Computed values

Task: estimate the r2SCAN+rVV10 result for C16H8F6O2 [No. 14].
Answer: energy of formation -0.51 eV per atom

Q: What does r2SCAN+rVV10 give for KTlPaBr6 [No. 163]?
A: The energy of formation is -1.59 eV per atom.

Task: estimate the DFT-r2SCAN result for Hf3Ni5 [No. 63].
Answer: energy of formation -0.46 eV per atom

Q: What does DFT-r2SCAN give for Ag4Au4Bi [No. 139]?
A: The energy of formation is 0.01 eV per atom.

Task: estimate the r2SCAN+rVV10 result for PbSn3Po4 [Cmmm].
Answer: energy of formation -0.19 eV per atom

Q: What does DFT-r2SCAN give for TlH2Cl3 [No. 15]?
A: The energy of formation is -0.79 eV per atom.

Task: estimate the r2SCAN+rVV10 result for SrCaZnBi2 [Cmc21].
Answer: energy of formation -0.84 eV per atom

Q: What does DFT-r2SCAN give for Ti4NbN4 [No. 87]?
A: The energy of formation is -1.71 eV per atom.

Task: estimate the DFT-r2SCAN result for Hf2MnIr [No. 123].
Answer: energy of formation -0.59 eV per atom

Task: estimate the DFT-r2SCAN result for CsBaPuO4 [No. 107].
Answer: energy of formation -2.83 eV per atom

Task: estimate the DFT-r2SCAN result for CaPd2Zn2 [I4/mmm].
Answer: energy of formation -0.56 eV per atom

Q: What does DFT-r2SCAN give for La3FeZn [No. 12]?
A: The energy of formation is -0.02 eV per atom.

Q: What does r2SCAN+U+rVV10 give for FeSnF6·6H2O [No. 148]?
A: The energy of formation is -1.59 eV per atom.

Task: estimate the r2SCAN+rVV10 result for Cs3PmEr2S6 [C2/m].
Answer: energy of formation -2.16 eV per atom

Q: What does r2SCAN+rVV10 give for TaTe2Br2 [No. 12]?
A: The energy of formation is -0.59 eV per atom.

Q: What does DFT-r2SCAN give for SrAg3Ge [I4mm]?
A: The energy of formation is -0.23 eV per atom.